First-principles data

When the reaction Sb(CH3)3(g) → Sb(CH3)2* + CH3* (dissociative adsorption; Sb(CH3)2 goes to the P atom and CH3 to the In atom) at two bonded surface atoms (bare In and bare P) on clean InP(110) (1.47 nm² cell) is calculated with r2SCAN+rVV10 (remark: charges from the smooth valence density), the atoms-in-molecules (Bader) charge on the reacting phosphorus in the activated complex is -0.90 e, the atoms-in-molecules (Bader) charge on the reacting indium in the activated complex is 0.96 e, the atoms-in-molecules (Bader) charge on the reacting antimony in the activated complex is 1.09 e and the atoms-in-molecules (Bader) charge on the reacting carbon in the activated complex is -0.27 e.
We ran DFT-PBEsol on Th diffusion along the coincidence interface of Ir(111) with Ta-terminated WC-type TaN(0001) (matched at 16:13 surface cells, rotated by 13.9°, TaN strained by 2.7% and 2.7%) (remark: the same calculation in r2SCAN missed its lab check; an idealized interface) and found that its energy of substitutional Th above the most favourable Th configuration there is 0.00 eV and its relative stability of the Th_Ir–V_Ir pair (energy above the most stable Th state there) is 0.19 eV.
When the Al(CH3)2Cl···GeH2 reactant complex on the gas-phase insertion pathway to Al(GeH2Cl)(CH3)2 (singlet) is calculated with ωB97X-D3(BJ), the entropy with respect to the infinitely separated reactants (298 K, 1 bar) is -168.6 J/(mol K), the aluminum–hydrogen interatomic distance for the additional bond joining the reactants is 1.74 Å, the Al-H Mayer bond order (extra bond between the reactants) is 0.43, the carbon–germanium interatomic distance for the additional bond joining the reactants is 2.19 Å, the C-Ge Mayer bond order (extra bond between the reactants) is 0.62 and the sum of Hirshfeld charges on the atoms of the first reactant is 0.02 e.
When a Sc substitutional on Nb in zeta-diniobium pentoxide is calculated with hybrid DFT (HSE06), the Sc dopant offset from the lattice site at q = 0 is 0.13 Å.
When a Sn substitutional on Ga adjacent to As on the Ga site in cubic gallium monoarsenide (charge +1, atom: Ga with 4 As at 2.44 to 2.47 Å, 4.0 Å from the defect) is calculated with DFT (r2SCAN), the Ga Bader charge q (ground state) is 0.66 e and the Bader charge difference Δq of Ga (defective minus pristine crystal) is -0.01 e.
We ran r2SCAN molecular dynamics on one impact of a neutral 25 eV Ar atom on fluorinated (-111)-oriented surface of monoclinic-phase HfO2 with fluorine at 18.3 atoms per square nanometre (incident at 55° from the normal, on a line that passes 1.85 Å from F 1.2 Å above the top and 0.91 Å from F 0.9 Å above the top, slab at 0 K, depths below the host's highest atom, negative above it) (remark: one trajectory, not a mean) and found that its instantaneous depth of the bombarding particle 1.2 fs into the trajectory is -5.04 Å, its instantaneous depth of the bombarding particle 7.1 fs into the trajectory is -4.67 Å, its instantaneous depth of the bombarding particle 13 fs into the trajectory is -4.29 Å, its instantaneous depth of the bombarding particle 18.9 fs into the trajectory is -3.92 Å, its instantaneous depth of the bombarding particle 24.8 fs into the trajectory is -3.56 Å and its instantaneous depth of the bombarding particle 30.8 fs into the trajectory is -3.20 Å.
We ran HSE06 (relaxed in HSE06) on interstitial O in amorphous In-Ga oxide (In:Ga = 2:1) (remark: a learned potential made the glass; not checked against measurements; it may sooner change its charge at some sites; a lower hop is often missed) and found that its standard deviation over sites of the lowest single-hop barrier (charge -2, the spare oxide ion moves on) is 0.29 eV.
We ran r2SCAN+rVV10 on the band of the antisymmetric Hf-O stretch of O bonded to two Al and Hf (mixed with the bend of OH bonded to two Al; skeletal bend at Al bonded to six O; the lower in wavenumber of 2 such; one mode per cell) at the reacting site after the step O-H* + (O)2HfCl2* → (O)3HfCl* + HCl (earlier: HfCl4 binds at O-H and loses Cl as HCl, then the grafted group loses Cl as HCl to another O-H) on (0001)-oriented α-Al2O3 with a hydroxylated surface (15.3 bridging OH sites/nm²) (1.4 nm² cell) (remark: such values missed their lab check in r2SCAN+rVV10; the product may have lower forms; less sure, as it couples to atoms that were held) and found that its harmonic frequency ω is 759 1/cm.
When interstitial Mn in tetragonal PbTiO3 in P4mm (with the pure elements as reservoirs) is calculated with r2SCAN with HSE06 band edges (remark: a lower state may be missing; not checked against measurements), the formation energy with the Fermi level at midgap is -0.44 eV and the favoured charge state with the Fermi energy at the middle of the band gap is 3 e.
When the reaction Co(CO)3(NO)(g) + 2 SiH4(g) → CoSi2(s) + 3 CO(g) + 3 H2(g) + 1/2 N2(g) + H2O(g) is calculated with optB88-vdW//rev-vdW-DF2 (remark: this method missed its lab check, putting depositions too far uphill), the ΔE_elec of reaction is -1.04 eV, the ΔrG at 200 °C, pi = 1 bar for every gas is -3.78 eV, the ΔrG at 300 °C, pi = 1 bar for every gas is -4.32 eV and the ΔrG at 400 °C, pi = 1 bar for every gas is -4.86 eV.
When the gas-phase dissociative ionization e⁻ + B(NMe2) → B + NMe2⁺ (rearranged) + 2 e⁻ is calculated with B2GP-PLYP-D3(BJ)//ωB97X-D3(BJ) (remark: not checked against measurements), the minimum energy thermochemically required for the reaction at 0 K is 10.87 eV.
We ran HSE06 on r2SCAN+rVV10 geometries on Si-Ti co-doped m-ZrO2 (P21/c), 3.12 cat% Si and 3.12 cat% Ti (stress-free, one quasi-random Zr30SiTiO64 cell) (remark: not checked against measurements; the polar phase is strongly distorted) and found that its top of the occupied states relative to that of the polar Pca2_1 phase, anion-aligned is 0.07 eV and its conduction-band-minimum shift from the polar Pca21 phase's value, anion-aligned is -0.06 eV.
We ran hybrid DFT (HSE06) on a Re substitutional on Al in zinc-blende aluminum monophosphide in F-43m, #216 (remark: spin-orbit coupling matters here, and is left out; less sure for a partly filled d or f shell; a charge may not be stable) and found that its ε(0/1−) − Ev is 2.26 eV and its Ec − ε(0/1−) is 0.02 eV.
When the reaction [CH3][N]1[SiH2]2[N]([CH3])[C]12[CH3]* → cyclo[C(CH3)N(CH3)SiH2N(CH3)]* on Ni/Si-terminated NiSi(010) (axes b < a < c) is calculated with r2SCAN+rVV10//rev-vdW-DF2 (remark: not checked against measurements; a bond is so stretched that an adsorbate may be little more than its pieces), the ΔE_rxn (species adsorbed separately) is -0.28 eV.
When gaseous Si(NMe2)3 (name: tris(dimethylamido)silicon) is calculated with binary-encounter-Bethe (BEB) theory on G0W0 levels//ωB97X-D3(BJ) (remark: not checked against measurements), the electron ionization (EI) cross-section peak energy is 71 eV.
When Ga on Si's site next to Ga on Si's site in 4H-SiC in P63mc (4H polytype, charge -1, spin 1/2, on the hexagonal site of Si and the hexagonal site of Si, about Cs symmetry, nucleus: Ga with 4 C at 1.98 to 2.03 Å, part of the defect, 2.01 Å from the atom with the most spin, mean of 2 alike) is calculated with PBEsol on HSE06 geometries (remark: the isotropic part lacks core polarization), the ⁶⁹Ga isotropic hyperfine coupling is -44.5 MHz and the anisotropic part (A∥ − a_iso)/2 of the ⁶⁹Ga hyperfine interaction is 17.6 MHz.
We ran r2SCAN with half a core hole on an O atom (neighbours Zn at 1.84 Å (which has 4 O), Zn at 1.89 Å (4 O), In at 2.09 Å (6 O)) in amorphous In-Ga-Zn-O (In:Ga:Zn = 3:1:1) (defect-free, quenched sample 5, 1 eV broadening, energy scale calibrated to ZnO's measured peak) (remark: not checked against measurements; a learned potential made the glass) and found that its σ_peak (O K-edge absorption, 1st of 3 peaks) is 1.07 Mb, its O K-edge absorption cross section at the 2nd of 3 peaks is 1.10 Mb and its O K-edge XANES intensity at the top of peak 3 of 3 (as a cross section) is 0.64 Mb.
When a Cl atom (in Cl2HOTi; bonded to Ti; one of 2 alike) of the adsorbed product of the step O-TiCl3* + H2O → O-TiCl2(OH)* + HCl (earlier: TiCl4 binds at O-H and loses Cl as HCl) on a-InGaZnO4 functionalized with OH at 6.9 groups/nm² (coverage 0.86 per nm²) is calculated with r2SCAN+rVV10 (remark: one small patch, and a learned potential made the glass; the surface is metastable, as it has a lower form; the product may have lower forms), the interatomic distance between bonded Cl and Ti atoms is 2.25 Å and the height relative to the topmost heavy atom of the surface before adsorption is 2.5 Å.
We ran rev-vdW-DF2 on SiClI3/MoSi2(110) (tetragonal phase, Mo/Si-terminated) and found that its nearest-neighbour distance from adsorbate Si to surface Si is 2.60 Å, its shortest I–Mo bond length between adsorbate and surface is 2.82 Å, its intramolecular Cl–Si bond length of the adsorbed species is 2.13 Å and its intramolecular Si–I bond length of the adsorbed species is 2.73 Å.
We ran HSE06 on r2SCAN geometries on a Zn atom (bonded to 4 O; 3.73 Å from the defect) (the higher in coupling of 2 such) at interstitial H (charge -1; as H on metal; nearest metals Ga at 1.6 Å, In at 1.9 Å, Zn at 2.7 Å, Zn at 3.0 Å and Ga at 3.2 Å) in amorphous In-Ga-Zn-O (In:Ga:Zn = 2:1:3) (remark: such values missed their lab check; a learned potential made the glass; usually not the lowest form at this charge) and found that its ⁶⁷Zn C_Q is 24.2 MHz.
When Mo on Ge's site in rutile GeO2 in P42/mnm (net spin 1 μB at charge +1 and 2 μB at charge 0) is calculated with DD-r2SCAN, the ε(1+/0) − Ev is 2.84 eV and the Ec − ε(1+/0) is 2.16 eV.
When a C atom (in a molecule with no bond to the surface; bonded to 3 H and N; one of 6 alike) of intact adsorbed ZrCp(NMe2)3 on α-cristobalite SiO2(101) with 4.9 single silanols per nm² (coverage 0.61 per nm²) is calculated with r2SCAN+rVV10 (remark: at best metastable, as a reacted form is lower), the interatomic distance between bonded C and H atoms is 1.10 Å, the interatomic distance between bonded C and N atoms is 1.45 Å and the height relative to the topmost heavy atom of the surface before adsorption is 1.2 Å.
When the band of the antisymmetric C-H stretch of CH3 bonded to C (4 modes per cell) at the reacting site after the step ZnEt* → Zn* + Et* (earlier: ZnEt2 dissociates at its bond to Et) on adsorbate-free Ru(0001) (1.0 nm² cell) is calculated with r2SCAN+rVV10 (remark: such values missed their lab check in r2SCAN+rVV10; the product may have lower forms), the intensity-weighted mean harmonic frequency is 3063 1/cm, the band position with Morse anharmonic correction is 2928 1/cm and the harmonic wavenumber after deuteration (H → D) is 2266 1/cm.
When an O atom (bonded to 2 In and 1 Zn; to 2 In and 2 Zn without the defect; 3.03 Å from the defect) at an O vacancy (charge 0; the missing O was bonded to 3 In and 1 Zn; nearest metals In at 1.2 Å, In at 2.2 Å, In at 2.4 Å, Zn at 2.6 Å and In at 3.6 Å) in amorphous indium-zinc oxide (2:1 In:Zn) is calculated with LAK on r2SCAN geometries (remark: such values missed their lab check; a learned potential made the glass; it may ionize in a larger cell), the C_Q (e²qQ/h) of ¹⁷O is 4.65 MHz.